| Crystal | Space group | System | Functional | Remark | Result |
|---|---|---|---|---|---|
| magnesia | Fm-3m | +2.25% uniaxial strain along [111], other dimensions held | rigid-ion Morse (force field) | - | energy relative to the unstrained cell 4.550 meV/atom; uniaxial stress, positive in tension 6.731 GPa |
| CrMn2Ga | Fm-3m | +2.4% biaxial strain in the (001) plane, other dimensions held | PET-OMat-S (machine-learned potential) | - | energy relative to the unstrained cell 11.92 meV/atom; mean in-plane stress, positive in tension 6.078 GPa |
| α-cristobalite germanium oxide | P4_12_12 | +2% biaxial strain in the (110) plane | GGA-PBEsol | - | energy relative to the unstrained cell 1.516 meV/atom; mean in-plane stress, positive in tension 0.809 GPa |
| Cd5S4Se | Cm | +3% uniaxial strain along [010] | Stillinger-Weber (force field) | - | energy relative to the unstrained cell 6.770 meV/atom; uniaxial stress, positive in tension 2.809 GPa |
| MgZrN2 | R-3m | -2% biaxial strain in the (0001) plane | r²SCAN | - | energy relative to the unstrained cell 16.05 meV/atom; mean in-plane stress, positive in tension -11.34 GPa |
| Th2N2Se | P-3m1 | +2% uniaxial strain along [1-100], other dimensions held | LAK | - | energy relative to the unstrained cell 4.608 meV/atom; uniaxial stress, positive in tension 3.584 GPa |
| MgZnO2 (magnesium zinc oxide) | P4/mmm | -1% uniaxial strain along [110] | r²SCAN | - | energy relative to the unstrained cell 0.640 meV/atom; uniaxial stress, positive in tension -2.146 GPa |
| TiSi3C4 | Amm2 | +1% biaxial strain in the (001) plane | mBEEF | - | energy relative to the unstrained cell 2.336 meV/atom; mean in-plane stress, positive in tension 3.528 GPa |
| Ru2Al3 intermetallic | I4/mmm | +1% uniaxial strain along [100] | PET-OMat-S (machine-learned potential) | - | energy relative to the unstrained cell 0.861 meV/atom; uniaxial stress, positive in tension 2.039 GPa |
| Mg2SO | Cmmm | +1.8% shear strain between [010] and [100] | r²SCAN | - | energy relative to the unstrained cell 0.271 meV/atom; shear stress 0.278 GPa |
| HfSnO4 | Cmmm | -3% biaxial strain in the (001) plane | r²SCAN | - | energy relative to the unstrained cell 27.43 meV/atom; mean in-plane stress, positive in tension -11.95 GPa |
| γ-TiCu | - | +3% shear strain between [100] and [001] | EAM (force field) | - | energy relative to the unstrained cell 3.030 meV/atom; shear stress 2.201 GPa |
| GaAl3BP5 | R3m | +1% biaxial strain in the (0001) plane | r2SCAN+rVV10 | - | energy relative to the unstrained cell 2.377 meV/atom; mean in-plane stress, positive in tension 2.012 GPa |
| GePTe3 | R-3 | +3% biaxial strain in the (0001) plane | r2SCAN+D3(BJ) | doubtful: it relaxed to a cell whose proportions differ from the given one's by over 8% | energy relative to the unstrained cell 10.42 meV/atom; mean in-plane stress, positive in tension 1.657 GPa |
| calcium indium oxide | Fd-3m | -3.6% biaxial strain in the (001) plane | SevenNet-0 (machine-learned potential) | - | energy relative to the unstrained cell 13.79 meV/atom; mean in-plane stress, positive in tension -4.228 GPa |
| zinc tin diphosphide | P-4m2 | +1% biaxial strain in the (001) plane | GGA-PBEsol | - | energy relative to the unstrained cell 1.408 meV/atom; mean in-plane stress, positive in tension 1.065 GPa |